Calculated properties

When Al6P2As3Sb in No. 8 is calculated with DFT (PBE), the direction-averaged hole mass mh (harmonic mean) is 0.292 m_e, the G_VRH is 38.41 GPa, the modulus of elasticity (Hill average) is 96.94 GPa, the νH is 0.262 and the hardness (Vickers, empirical estimate) is 5.801 GPa.

When the (010) surface of Sn2Ge4Se3Te3 in Cm (12.5 Å film) is calculated with DFT (PBEsol), the average distance from each atom to its closest neighbor is 2.689 angstrom, the separation of the film's two opposite outermost atomic planes is 10.57 angstrom and the min. internuclear distance is 2.563 angstrom.

We ran DFT (PBE) on Sb3In2(10-11) surface in No. 164 (14.3 Å slab) and found that its work function Φ is 4.23 eV.

When HgZn5Te6(010) surface in No. 8 (19.5 Å slab) is calculated with PBEsol+D3 (remark: doubtful: it includes the strain energy of another functional's geometry), the E_surf is 0.50 J/m^2.

When Ga7AlAs8 in No. 6 is calculated with HSE06@PBE, the calculated max. energy gap near EF is 1.323 eV and the calculated occupied-unoccupied gap is 1.323 eV.

When a sheet of 1T-SnSe2 in P-3m1 (2 layers) is calculated with PET-OMAD-S+D3(BJ) (machine-learned potential), the energy of cleavage is 0.65 J/m^2.

When TiGeSi(001) surface in No. 15 (6.5 Å slab) is calculated with DFT (PBEsol) (remark: doubtful: it includes the strain energy of another functional's geometry), the E_surf is 1.97 J/m^2.

We ran DFT (PBEsol) on a neutral Cd vacancy (site 2 of 6) in Cd6SSe5 in P3m1 (36-atom cell) (remark: doubtful: the moment doesn't fit the electron count, so bands are partly filled on this k-mesh) and found that its cell spin magnetic moment is 0.775 Bohr magnetons and its largest single-site spin moment (m_max) is 0.076 Bohr magnetons.

We ran PBE+D3(BJ) on Na3As-type Na3P(0001) surface (8.8 Å slab) and found that its valence band maximum below the vacuum level is 2.67 eV.

We ran r²SCAN+rVV10 on a neutral native carbon interstitial in Si5C3 in No. 215 (supercell of 32 atoms, under carbon-rich conditions) (remark: doubtful: it includes the strain energy of another functional's geometry) and found that its E_form is 1.64 eV.

We ran r²SCAN+rVV10 on NbSSe in No. 160 and found that its calculated energy band gap is 0.00 eV.

We ran DFT (PBE) on Cd2V2O7 in C2/m and found that its formation energy from the elements is -1.92 eV/atom.

When InGaO3 in No. 148 is calculated with HSE06@PBE, the calculated energy band gap is 3.35 eV. Experiment gives InGaO3 (β-Ga2O3 type, C2/m) a band gap of 3.3 eV (approximate).

We ran DFT (PBE) on Se substituting for N in Li3N in P6/mmm (under +1% of biaxial strain in the (0001) plane, 1 in 8) and found that its cell length a is 3.671 angstrom, its unit-cell edge length c is 4.041 angstrom, its average distance from the dopant site to its 8 nearest neighbors is 2.358 angstrom and its relative variation of the volume per atom is 4.656 %.

When ScCuS2(11-20) surface in No. 156 (3.7 Å slab) is calculated with DFT (PBE) (remark: doubtful: it includes the strain energy of another functional's geometry), the E_surf is 0.41 J/m^2.

When TaC in No. 156 is calculated with WC, the density of states within about 0.4 eV of the Fermi energy is 0.434 states/eV per atom.